{"formula": "Si2H2S3", "sg": "Pnma", "xc": "HSE06+D3", "calculated band-gap energy [eV]": 4.57}
{"formula": "(10-17) SrY3Zn2Si2Sb2 surface", "sg": "R-3m", "xc": "r2SCAN meta-GGA", "work function [eV]": 3.49}
{"formula": "CdIn39Bi39O", "sg": "Pm", "case": "(001) surface", "xc": "PET-MAD, on structures that it relaxed and DFT didn't", "remark": "on the second side of (001), O next to In, H to O", "dissociative adsorption energy of H2O with fragments on neighboring sites, relaxed and evaluated with a machine-learned potential [eV]": -1.10}
{"formula": "CaSn3Te4", "sg": "I4132", "case": "neutral V_Ca", "xc": "r2SCAN meta-GGA", "change in total supercell magnetisation on introducing a vacancy [μ_B]": 0.00}